Density: calculated and measured

HfF4 (C2/c). Calculations give 7.02 g/cm³ with r2SCAN. Measurements give 7.13 g/cm³ (monoclinic) and 7.1 g/cm³ (monoclinic, 298 K).

VBr2 (P-3m1). Calculations give 4.56 g/cm³ with r²SCAN+U+rVV10, 4.564 g/cm³ with r²SCAN+D3(BJ), 4.81 g/cm³ with HSE06+D3 and 4.64 g/cm³ with r²SCAN+rVV10. Measurements give 4.58 g/cm³ (hexagonal).

HoN (Fm-3m). Calculations give 10.25 g/cm³ with PBE, 10.88 g/cm³ with PBEsol and 10.38 g/cm³ with r2SCAN. Measurements give 10.26 g/cm³ (NaCl type) and 10.19 g/cm³ (X-ray density).

MnSc2S4 (Fd-3m). Calculations give 3.07 g/cm³ with r²SCAN+rVV10, 3.04 g/cm³ with r2SCAN and 3.04 g/cm³ with PBE. Measurements give 3.03 g/cm³ (spinel).

Rb2SeO4 (Pnma). Calculations give 3.93 g/cm³ with r2SCAN. Experiment gives 3.9 g/cm³ (rhombic).

Rb2CdP2Se6 (P21/c). Calculations give 4.26 g/cm³ with r²SCAN+rVV10. Experiment gives 4.18 g/cm³ (monoclinic, calculated from X-ray cell).

NaSm3GeS7 (P63). Calculations give 4.94 g/cm³ with r2SCAN. Measurements give 5.162 g/cm³ (hexagonal, single crystal, 100 K, calculated from X-ray cell).

Co3S4 (Fd-3m). Calculations give 4.78 g/cm³ with BEEF-vdW, 5.055 g/cm³ with PBE, 4.81 g/cm³ with r2SCAN, 5.293 g/cm³ with PBEsol and 4.86 g/cm³ with r²SCAN+rVV10. In the lab it is 4.86 g/cm³ (linneite, cubic).

troilite (FeS) (P-62c). Calculations give 4.84 g/cm³ with r2SCAN and 4.92 g/cm³ with r²SCAN+rVV10. In the lab it is 4.84 g/cm³ (given as specific gravity), 4.76 g/cm³ (given as specific gravity), 4.8 g/cm³ (troilite) and 4.7 g/cm³ (troilite, specific gravity of mineral).

quartz-type BPO4. Calculations give 2.93 g/cm³ with PBE. Experiment gives 3.069 g/cm³ (quartz type, X-ray density) and 3.05 g/cm³ (quartz type, sink-float).

rock-salt SnTe. Calculations give 6.51 g/cm³ with vdW-DF-cx, 6.22 g/cm³ with PBE, 6.36 g/cm³ with vdW-DF3-opt2, 6.599 g/cm³ with PBEsol, 6.33 g/cm³ with r2SCAN, 6.055 g/cm³ with rVV10, 6.744 g/cm³ with LDA and 6.359 g/cm³ with HSE06. Measurements give 6.45 g/cm³ (298 K).

orthorhombic SrPbO3. Calculations give 7.82 g/cm³ with HSE06, 7.71 g/cm³ with r2SCAN, 7.75 g/cm³ with PBEsol and 7.8 g/cm³ with r²SCAN+rVV10. Experiment gives 7.828 g/cm³ (perovskite, from unit-cell volume) and 7.79 g/cm³ (orthorhombic distorted perovskite).

AlBr3 (P21/c). Calculations give 3.33 g/cm³ with r²SCAN+D4, 3.12 g/cm³ with r2SCAN and 3.45 g/cm³ with r²SCAN+rVV10. In the lab it is 3.21 g/cm³ (298 K), 3.29 g/cm³ (single crystal, 298 K) and 3.205 g/cm³ (monoclinic).

LiNO3·3H2O (Cmcm). Calculations give 1.66 g/cm³ with r²SCAN+D4 and 1.69 g/cm³ with r²SCAN+rVV10. Experiment gives 1550 kg/m³, or 1.55 g/cm³ and 1.6 g/cm³.

spinel Na2MoO4. Calculations give 3.7 g/cm³ with r²SCANh, 3.73 g/cm³ with r²SCAN+rVV10, 3.73 g/cm³ with r²SCAN+U+rVV10, 3.67 g/cm³ with r2SCAN, 3.643 g/cm³ with PBEsol, 3.61 g/cm³ with HSE06, 3.67 g/cm³ with r²SCAN+U and 3.494 g/cm³ with PBE. In the lab it is 3.5 g/cm³.

NH4I3 (Pnma). Calculations give 3.97 g/cm³ with r²SCAN+rVV10. In the lab it is 3.749 g/cm³ (orthorhombic), 3.817 g/cm³ (single crystal, X-ray density, X-ray diffraction) and 3.75 g/cm³.